{"formula": "Mg6O8Ti", "sg": "Fm-3m", "xc": "NEVPT2", "energy of Ni²⁺'s ³T2 band [eV]": 1.077, "energy of Ni²⁺'s ³T1(F) band [eV]": 1.83, "energy of Ni²⁺'s ³T1(P) band [eV]": 3.40}